Computed values

compound	symmetry	system	method	remark	result
Bi₉Pb₈Te₉	No. 44	(141)-oriented surface	r2SCAN+rVV10	perhaps lowered by a distortion	surface formation energy 0.39 J/m2
TiTaFeCoAs2	Pmn21	(101) surface, no spin	DFT (PBEsol)	may be polar	surface formation energy 2.26 J/m2
Co₇Fe₃	No. 65	-	r2SCAN meta-GGA	-	modulus of elasticity in shear 112 GPa; E-modulus 283 GPa
Au₅Be₁₀Rh₇	No. 38	(001)-oriented surface	RPBE	-	ΔE_H (RPBE) -0.08 eV
As₃SiZr₂	No. 115	-	r2SCAN+rVV10	-	computed E_g 0.00 eV
W2TeSe3	R3m	-	r2SCAN meta-GGA	-	average volume per atom 23.3 Å³ per atom
Br₂ClCsRb₂	No. 139	-	r2SCAN+rVV10	-	K_0 16 GPa
Y2Mg2Si2Te	R-3m	-	r2SCAN+rVV10	-	modulus of elasticity in shear 47 GPa; E-modulus 113 GPa
N₅NbTi₄	No. 194	-	r2SCAN meta-GGA	-	heat of formation -1.83 eV/atom
Ba₂F₄TeZn	No. 38	-	r2SCAN meta-GGA	-	average volume per atom 20.3 Å³ per atom
wurtz-stannite CdCu₂Se₄Si	-	-	r2SCAN meta-GGA	-	average volume per atom 22.4 Å³ per atom
ZnIn2Te4	I-4	(103) surface	r2SCAN meta-GGA	-	surface formation energy 0.40 J/m2
Fe₂ScV	No. 225	-	r2SCAN meta-GGA	-	density 5.98 g cm⁻³; decomposition energy (negative if stable) 180 meV atom⁻¹; atomisation energy per atom 4.46 eV/atom; total DOS at the Fermi energy 0.92 per eV per atom
Ca3CdO4	Cmmm	-	r2SCAN+rVV10	-	heat of formation -2.80 eV/atom
luzonite AlAs₄Ga₃	-	-	an optimally tuned hybrid (PBE-based)	-	tuned amount of Fock exchange in the short range 26.7 %; WF spread Ω for the orbital used to tune the hybrid 3.49 Å²
Pd₅Th	No. 191	-	r2SCAN meta-GGA	-	average volume per atom 18.1 Å³ per atom
Al₅O₆	No. 12	-	r2SCAN meta-GGA	-	average volume per atom 11.4 Å³ per atom
Zn16Hf15WO48	R3	-	HSE06 hybrid DFT	-	average volume per atom 11.6 Å³ per atom
B₈Mn₉Pt₂	No. 119	-	r2SCAN meta-GGA	-	γ (most stable face and termination) 2.45 J/m2
lutetium hafnate (Lu₂Hf₂O₇)	No. 12	(021)-oriented surface	r2SCAN meta-GGA	-	surface formation energy 1.26 J/m2
Co₃Th	No. 63	-	r2SCAN meta-GGA	-	average volume per atom 16.7 Å³ per atom
AgPd₃S₄	No. 65	(021)-oriented surface, slab: large	r2SCAN meta-GGA	-	OH adsorption energy using the regularized-restored SCAN (r²SCAN) functional 0.47 eV; OOH adsorption energy using the regularized-restored SCAN (r²SCAN) functional 3.81 eV; E_ads(OH) − E_ads(OOH) (r2SCAN) -3.34 eV
B₆HfTi₂	No. 166	(011̄2)-oriented surface	r2SCAN meta-GGA	-	workfunction 4.33 eV
Sn2SeS	R3m	-	r2SCAN+rVV10	-	average volume per atom 25.9 Å³ per atom
Hf₄K₂NOSb₄	No. 123	-	r2SCAN meta-GGA	-	modulus of elasticity in shear 27 GPa; E-modulus 67 GPa
Li2Mg3W5N10	R3m	(0001) surface	the study of adsorption in HSE06+D4 (starting from r2SCAN's structures)	on one of two sides that nearly tie	hydrogen adsorption energy E_ads at the HSE06-D4 level -1.66 eV; chlorine adsorption energy E_ads at the HSE06-D4 level -0.15 eV; difference in adsorption energies ΔE_ads(H) − ΔE_ads(Cl) from D4-corrected HSE06 -1.50 eV
Cu₂I₂Te₃	No. 166	-	r2SCAN+rVV10	-	density 5.88 g cm⁻³; decomposition energy (negative if stable) 73 meV atom⁻¹; atomisation energy per atom 2.74 eV/atom
C₆Nb₁₂Si₅Sn	No. 189	(0001)-oriented surface	r2SCAN meta-GGA	-	surface formation energy 1.87 J/m2
NdO₈SiTaTh	No. 5	-	HSE06 hybrid DFT	4f levels left out	computed lowest direct bandgap 5.87 eV
CaGd₃N₈Tb₄	No. 139	-	r2SCAN meta-GGA	-	average volume per atom 15.1 Å³ per atom
KCu3Ni3Sc(P2O7)4	P1	-	r2SCAN+U	-	magnetization M 0.02 μ_B/atom
BaCoS2	P21/m	-	r2SCAN meta-GGA	-	modulus of elasticity in shear 26 GPa; E-modulus 66 GPa